DFT results

According to optB88-vdW, an ultrathin sheet of alpha-MoO₃ (1 layer) has an ionization potential (IP) of 8.74 eV. Experiment gives MoO3 (Pnma) an ionisation energy of 9.5 eV.

According to DFT (PBE), Mo on the Nb site (MoNb) in rhombohedral Li₂TaNbO₆ (lithium tantalum niobium oxide) (R3̄) (1 in 4) has a unit-cell parameter a of 5.203 Å, a unit-cell parameter c of 13.85 Å, a doped-site bond distance d_avg, averaged over the 6 nearest neighbours of 1.961 Å and a relative change in volume per atom of -0.311 %.